First-principles data

compound  space group  system  method  remark  result
gas-phase reaction TaF4(NEtMe) → TaF4 + NEtMe  -  -  PBE0-D3(BJ)  -  d(Ta-N) to the leaving ligand in the reactant 1.919 Å; Σ(Wiberg-Mayer bond orders) to the leaving ligand 1.15; relaxed bond stiffness (inverse compliance) of the bond being cleaved 395 N/m; Bader charge of the leaving ligand in the reactant -0.36 e; vertical bond dissociation energy, electronic energy only 430 kJ mol⁻¹
cyclo-CH2CH2CH2CH2CH2CH2 adsorbed on Ir(211)  -  -  optB88-vdW//rev-vdW-DF2  the same calculation in rev-vdW-DF2 missed its lab check  adsorption energy (negative values indicate binding) -0.91 eV; formation energy ΔEf with respect to gaseous CH4 and H2 2.91 eV
a-SiO2 (4.1 OH/nm²)  -  reaction O-[C4H12NSi]* + Ti(NMe2)4 → O-Ti(NMe2)3* + [C4H12NSi]NMe2 (Ti(NMe2)4 = tetrakis(dimethylamido)titanium) at a full inhibitor layer of bis(dimethylamino)dimethylsilane (bound by SiMe2(NMe2)2 + H* → SiC4H12N* + C2H7N; 2.1 per nm²), 1.45 nm² surface unit cell, gas-phase pressure of 10 Pa  transition-state theory on optB88-vdW//r2SCAN+rVV10  not checked against measurements; an unconfirmed saddle; one patch of a glass that a learned potential made; the slab has a lower form; with estimated vibrations  log10 of the site-normalised net rate (s⁻¹) at 150 °C, parallel reactions not considered -19.8; log10 of the site-normalised net rate (s⁻¹) at 250 °C, parallel reactions not considered -16.8; log10 of the site-normalised net rate (s⁻¹) at 350 °C, parallel reactions not considered -14.6
AlCl3F(ads) → AlCl3(ads) + F(ads) on RhAl(110) with mixed Al/Rh termination  -  -  harmonic transition-state theory on r2SCAN+rVV10//rev-vdW-DF2  the same calculation in rev-vdW-DF2 missed its lab check on barriers; only an estimate, as no saddle converged  log10 kf(200 °C) in s⁻¹ -0.5; log10 kf(300 °C) in s⁻¹ 1.9; log10 kf(400 °C) in s⁻¹ 3.5; log10 of the reverse reaction rate per site in s⁻¹ at unit coverages and 300 °C 6.3
beta-Si3N4  -  nitrogen self-interstitial (N_{i}), total spin moment of 0 μB in the -1 charge state and 1 μB in the -2 charge state, with a metastable structure in the -1 charge state  DD-r2SCAN  one charge is never the lowest (negative U); from an extrapolated curve; such values missed their lab check  E_rel (q = -2, from the q = -1 geometry) 4.37 eV; Huang–Rhys S of the final charge state -2 after a vertical transition at the geometry of charge state -1 69
reaction Ni(iPr-amd)2(g) + 2 SiH3N(CH3)2(g) → NiSi2(s) + 2 CH3CH(CH3)NC(CH3)NC(CH3)CH3(g) + 2 CH3NCH2(g) + 5 H2(g)  -  iPr-amd: N,N'-diisopropylacetamidinate  r2SCAN+rVV10//rev-vdW-DF2  this method missed its lab check, putting depositions too far uphill  reaction energy (electronic) 2.89 eV; reaction free energy at 200 °C with each gas at 1 bar -1.87 eV; reaction free energy at 300 °C with each gas at 1 bar -2.69 eV; reaction free energy at 400 °C with each gas at 1 bar -3.52 eV
B2 Ti1  #191  vacancy-mediated migration of cobalt, substitutional on the Ti site, paired with a Ti vacancy, chemical potentials limited by the elemental phases or spontaneous vacancy formation, competing compounds neglected  r²SCAN  this method missed its lab check; may not be converged with the cell's size; diffusion in real samples may be far faster  Ti-rich activation energy for diffusion via equilibrium vacancies 10.09 eV; B-rich activation energy for diffusion via equilibrium vacancies 6.73 eV
hydrolysis of the Ga–P bond in the GaP cluster model Ga(OH)2(H2O)-PH2 by H2O in aqueous solution  -  no further explicit waters, etchant at 1 mol/L, hydrolysis  ωB97M-V/SMD//B3LYP-D4  this method missed its lab check; includes the metal's uptake of water; the metal may hold too few waters  ΔE_elec of the reactant complex vs. separated reactants -31.0 kJ mol⁻¹; electronic energy of the first transition state relative to the separated reactants (2 H transfers) 64.8 kJ/mol; electronic energy of the intermediate relative to the separated reactants (with the bond whole and no new group other than water on the metal) -3.0 kJ/mol; second-step (Ga–P bond scission) transition-state electronic energy relative to the reactants at infinite separation -8.5 kJ mol⁻¹; electronic energy ΔE of the product complex referenced to the free reactants -13.8 kJ mol⁻¹
bare W(110)  -  (cyclopentadienyl)tris(dimethylamido)hafnium adsorbed on a full inhibitor layer of 2,2,6,6-tetramethyl-3,5-heptanedione (enol) (bound by Hthd → C11H19O2* + ½ H2; 1.3 per nm²), 1.48 nm² cell  r2SCAN+rVV10  -  nearest-neighbor distance from the molecule's H to surface W 3.06 Å; Δz of the precursor's Hf from the undisturbed layer's top heavy atom, positive above it 2.2 Å; net Bader charge on the adsorbed molecule -0.01 e
orthorhombic HfO2(100) on amorphous Al2O3  -  O atom (bonded to 3 Al at 1.79 to 1.96 Å; 4.6 Å into the amorphous Al2O3 from the interface) in a stack  r2SCAN ΔSCF on HSE06 geometries  atoms' shifts narrowly missed their lab check; one small model of the interface; the band offset between the layers probably has the wrong sign  O 1s XPS chemical shift referenced to the mean line in the interior of the orthorhombic HfO2 0.66 eV
one N atom replacing one O atom in amorphous In-Zn oxide (In:Zn atomic ratio 1:3)  -  O site with initial bond lengths O–Zn = 1.93, 1.96, 2.19 Å and O–In = 2.17 Å  HISS  a learned potential made the glass; not checked against measurements, and a related check on crystals missed; one site in one model  O-vacancy filling reaction energy vs. ½N2 (q_empty = 0, q_filled = -1, EF at CBM, favorable below zero) -0.47 eV; O-vacancy filling reaction energy vs. ½N2 (q_empty = +2, q_filled = -1, EF at CBM, favorable below zero) -0.52 eV
gaseous BMe2(AsH3)⁺  -  singlet, cation of: (arsine)dimethylboron  ωB97X-D3(BJ)  -  B Hirshfeld charge 0.24 e; sum of Hirshfeld atomic charges within each CH3 ligand 0.06 e; Hirshfeld charge on the arsine ligand 0.63 e
NH2NH on Ru(0001)  -  -  rev-vdW-DF2  -  net QTAIM charge on the adsorbate -0.27 e; work function shift on adsorption at 1 adsorbate per 1.02 nm² -1.00 eV; harmonic ν_max of the adsorbate 3354 1/cm
the gas-phase ion-pair formation e⁻ + PtBr2 → PtBr⁺ + Br⁻ + e⁻  -  -  B2GP-PLYP-D3(BJ)//ωB97X-D3(BJ)  not checked against measurements  thermodynamic threshold (T = 0 K) 9.14 eV
MoO(C2H5)Cl3 adsorbed on Mo(110)  -  -  optB88-vdW//rev-vdW-DF2  the same calculation in rev-vdW-DF2 missed its lab check; some starts fell apart, so it may be short-lived  ΔEf (vs. Mo(s), CH4(g), HCl(g), H2O(g), H2(g)) -4.47 eV
a free-standing (011) film of 8 cation layers cut from polar orthorhombic (Pca21) Hf0.5Zr0.5O2  -  polar axis c, Hf and Zr in alternate planes, with 2 × (O replaced by 2 F) on each face per 37 Å² cell  r2SCAN+rVV10  not checked against measurements  average bond length in cation layer 1 from the positive polar surface 2.053 Å; average bond length in cation layer 2 from the positive polar surface 2.126 Å; average bond length in cation layer 3 from the positive polar surface 2.127 Å; average bond length in cation layer 4 from the positive polar surface 2.128 Å; average bond length in cation layer 5 from the positive polar surface 2.122 Å; average bond length in cation layer 6 from the positive polar surface 2.130 Å